Computed values

crystal, space group, system, functional, remark, result
(2 1 1)-oriented Pt2Mg4H surface, I-42m, -, GGA-PBEsol, -, γ_surf 1.19 J/m²
ferroelectric TaLiO3, R3c, -, r2SCAN meta-GGA, -, total magnetic moment per atom 0.00 Bohr magnetons per atom
Al5Mn6Si6, I4mm, -, r2SCAN+rVV10, -, total magnetic moment per atom 0.06 Bohr magnetons per atom
Bi3Ca2Ba, Pmmm, -, rev-vdW-DF2, -, ΔH_f -0.83 eV atom⁻¹
MoIn6O12, R-3, -, r2SCAN meta-GGA, -, "lattice thermal conductivity along the most conductive direction at 300 K (BTE, r2SCAN) 2.48 W/m·K"
BeKP, Pnma, -, HSE06 hybrid DFT, -, calculated direct gap E_g^dir 2.95 eV
ZrHfCl8, C2, -, r2SCAN+rVV10, -, atomic volume 25.4 Å³/atom
Sr2Bi2O5, Pnma, temperature: 300, r2SCAN meta-GGA, -, "lattice thermal conductivity along the most conductive direction at 300 K (BTE, r2SCAN) 3.93 W/m·K; direction-averaged phonon thermal conductivity of the isotopically pure crystal at 300 K from the Boltzmann transport equation with r2SCAN 2.99 W/m·K; four-phonon scattering fraction for heat-carrying modes at 300 K from the Boltzmann transport equation with r2SCAN 6.0 %; thermal-conductivity-weighted median phonon mean free path at 300 K from r2SCAN BTE calculations 46.3 nm; r2SCAN-BTE κ_l ∥ a at 300 K 3.93 W/m·K; component of the lattice thermal conductivity tensor along b at 300 K (DFT-r2SCAN, BTE) 1.77 W/m·K"
TiNiCu2O4, C2/m, -, r2SCAN+U, without LO-TO splitting, maximum zone-center phonon frequency (no LO-TO splitting) 714 cm-1
K2Na2Ta3WO12, R3m, -, r2SCAN meta-GGA, -, atomic volume 12.3 Å³/atom
WHg2O5, P1, -, r2SCAN meta-GGA, -, compression modulus 23 GPa
MgCuTmS3, R3m, -, r2SCAN+rVV10, -, compression modulus 76 GPa
CsI2Cl5, P21/m, -, r2SCAN+rVV10, -, total magnetic moment per atom 0.00 Bohr magnetons per atom
FeRu2Si, Fm-3m, -, r2SCAN meta-GGA, -, compression modulus 270 GPa
NaCu3Hf2O6, P63/mcm, -, r2SCAN+U, -, ΔH_f -2.38 eV atom⁻¹
LiAuSb, F-43m, -, r2SCAN meta-GGA, -, ΔH_f -0.50 eV atom⁻¹